crystal	symmetry	system	functional	density of states within about 0.4 eV of the Fermi energy [states/eV per atom]
Al1 Ga1 Pt2 Sr2	C2/c	V_Ga[0] center, simulation box of 24 atoms	HSE06	0.431
Mo2 Ta1	P-3m1	V_Ta[0] center, simulation box of 36 atoms	HSE06	0.496
Mo2 N4 Ru1 Ti1	P-3m1	-	r2SCAN	0.606
Hf3Ru4In	C2/m	-	PBEsol	0.483